Task: estimate the PBEsol result for the zirconium niobium phosphide ZrNbP [I4/mmm, tetragonal].
Answer: formation energy -1.11 eV atom⁻¹

Q: What does WC give for In3GaBi4 [P-4m2] (remark: doubtful: it includes the strain energy of another functional's geometry)?
A: The formation energy is 0.07 eV atom⁻¹.

Task: estimate the PBEsol result for Cd₆S₃Se₂Te [C2/m, monoclinic].
Answer: formation energy -0.46 eV atom⁻¹

Q: What does PBEsol give for the cadmium magnesium sulfide Cd₂Mg₅S₇ [R3m, rhombohedral]?
A: The formation energy is -1.20 eV atom⁻¹.